Calculated properties

With PBEsol on HSE06 geometries, we obtain for a defect pair of a substitutional Sc impurity at the Al site and a N interstitial (Sc_Al–N_i) in AlN (charge 0, spin 1/2, about Cs symmetry, nucleus: N with 4 Al at 1.87 to 1.91 Å, 3.01 Å from the atom with the most spin, mean of 2 alike) an isotropic hyperfine parameter A_iso of ¹⁴N of 3.08 MHz, an axial part b of the ¹⁴N hyperfine interaction (A∥ = a_iso + 2b) of 0.81 MHz, a ¹⁴N nuclear quadrupole coupling constant of 0.23 MHz and an integrated spin magnetization in the atom's Voronoi volume of 0.015 electrons.